Computed values

Ba1 Cu2 S4 Si1 in I4̄2m was studied in LDA, where its ΘD (elastic) equals 267.7 K.
Within SevenNet-0 (machine-learned potential), Cu2 Mn1 Te4 Zr1 in Fmm2 is found to have a ΘD (elastic) of 154.3 K.
Ca1 Mg1 O6 Sr1 Te1 in Cm was studied in optPBE-vdW, where its ΘD (elastic) equals 508.7 K.
La2AgMg in Amm2 was studied in HSE06, where its ΘD (elastic) equals 176.9 K.
Ge3 Mo1 Si1 W1 in Cm was studied in HSE06, where its ΘD (elastic) equals 561.0 K.
As1 Bi1 P2 Sc4 in P2/m was studied in PET-MAD-S 1.6 (machine-learned potential), where its ΘD (elastic) equals 390.8 K.
Within PBEsol, Au1 Bi1 Cs1 Na1 in Ama2 is found to have a ΘD (elastic) of 97.60 K.
Within PBEsol, In3PAs2 in Imm2 is found to have a ΘD (elastic) of 253.1 K.